Computed values

Task: estimate the LDA result for Ti_Al (next to 2 As and 2 P) in Al₃PAs₂ (Imm2, No. 44) (on 1 of 15 sublattice sites).
Answer: net spin moment of the cell 1 μB and largest spin moment on one atom 0.999 μB

Task: estimate the r2SCAN result for Cᵢ⁰ in Zr₄N₃ (I4/mmm, No. 139) (cell size N_atoms = 35).
Answer: largest shift of a host atom 0.056 Å